| Formula | Space group | Functional | Result |
|---|---|---|---|
| RbMgSbBr6 | P312 | DD-r²SCANH | calculated energy band gap 4.97 eV |
| ordered BeS0.5Se0.5 | #122 | DFT (PBEsol) | bulk modulus B_0 88 GPa |